First-principles data

Ba6NiSr2 [Fm-3m] by r²SCAN => density ρ 3.40 g/cc
BCl4Tl [P-42_1c] by r²SCAN+rVV10 => density ρ 3.78 g/cc
BaPdZn6 [P4/mmm] by r²SCAN (remark: elastically unstable) => density ρ 6.64 g/cc
La6RhTe2 [P-62m] by r²SCAN+rVV10 => density ρ 7.26 g/cc
Sc2Rh3Sn [P-3m1] by r²SCAN (remark: elastically unstable) => density ρ 8.71 g/cc
Cr8N [P4_2/mnm] by r²SCAN => density ρ 6.52 g/cc
BiCa2GaP [P2_1/m] by r²SCAN+rVV10 (remark: elastically unstable) => density ρ 4.72 g/cc
HfTi2GaC [P4/mmm] by r²SCAN => density ρ 7.69 g/cc
GeO5PdSr [C2/c] by r²SCAN => density ρ 5.63 g/cc
Er5Co2Te2 [Cmcm] by r²SCAN => density ρ 9.28 g/cc
AgPt3Sn4Sr2 [P-4m2] by r²SCAN => density ρ 9.46 g/cc
BiLaNi2Sb [P4/nmm] by r²SCAN => density ρ 9.21 g/cc